Simulation summary

Nb grain-boundary diffusion in the Σ = 11 (113)[1-10] symmetric tilt GB of FCC Ir; DFT (PBEsol) (remark: the same calculation in r2SCAN missed its lab check); segregation energy relative to the most stable site in bulk Ir (negative = favourable): -0.11 eV